Simulation summary

[spin-polarised G0W0 from r²SCAN] Fe3VO6 (R3), start: r²SCAN: margin from the conduction edge up to the lowest empty d level by G0W0 from r2SCAN = 0.00 eV
[spin-polarised G0W0 from r²SCAN] Ni2ScSbO6 (R3): margin from the conduction edge up to the lowest empty d level by G0W0 from r2SCAN = 0.56 eV
[spin-polarised G0W0 from r²SCAN] tavorite LiFe(PO4)(OH): margin from the conduction edge up to the lowest empty d level by G0W0 from r2SCAN = 0.00 eV
[spin-polarised G0W0 from r²SCAN] tavorite-type LiFe(PO4)F, start: r²SCAN: margin from the conduction edge up to the lowest empty d level by G0W0 from r2SCAN = 0.00 eV
[spin-polarised G0W0 from r²SCAN] VF4 (P21/c), start: r²SCAN: margin from the conduction edge up to the lowest empty d level by G0W0 from r2SCAN = 0.00 eV
[spin-polarised G0W0 from r²SCAN] CdI2-type TiCl2, start: r²SCAN: margin from the conduction edge up to the lowest empty d level by G0W0 from r2SCAN = 0.00 eV
[spin-polarised G0W0 from r²SCAN] MnB2O4 (I-4), start: r²SCAN: margin from the conduction edge up to the lowest empty d level by G0W0 from r2SCAN = 0.00 eV
[spin-polarised G0W0 from r²SCAN] calcite-type FeBO3 (R-3c), start: r²SCAN: margin from the conduction edge up to the lowest empty d level by G0W0 from r2SCAN = 0.00 eV
[spin-polarised G0W0 from r²SCAN] CaMn2O4 (I41/amd), start: r²SCAN: margin from the conduction edge up to the lowest empty d level by G0W0 from r2SCAN = 0.00 eV
[spin-polarised G0W0 from r²SCAN] Rb3FeF6 (Fm-3m): margin from the conduction edge up to the lowest empty d level by G0W0 from r2SCAN = 0.00 eV
[spin-polarised G0W0 from r²SCAN] MgCoH3 (Pm-3m), start: r²SCAN: margin from the conduction edge up to the lowest empty d level by G0W0 from r2SCAN = 0.00 eV
[spin-polarised G0W0 from r²SCAN] dolomite-type MnSn(BO3)2, start: r²SCAN: margin from the conduction edge up to the lowest empty d level by G0W0 from r2SCAN = 1.76 eV